Computed values

At the r²SCAN+rVV10 level, the reaction [C2H5O]* + Hf(NMe2)4 → NMe2* + [C2H5O]Hf(NMe2)3 (Hf(NMe2)4 = tetrakis(dimethylamido)hafnium) at a full inhibitor layer of ethanol (bound by EtOH → C2H5O* + ½ H2; 5.9 per nm²) on clean Mo(110) surface (1.54 nm² cell) (remark: an unconfirmed saddle) shows an atoms-in-molecules (AIM) charge of the reacting Mo atom at the transition state of 0.38 e, an atoms-in-molecules (AIM) charge of the reacting O atom at the transition state of -1.21 e, an atoms-in-molecules (AIM) charge of the reacting Hf atom at the transition state of 2.43 e and an atoms-in-molecules (AIM) charge of the reacting N atom at the transition state of -1.18 e.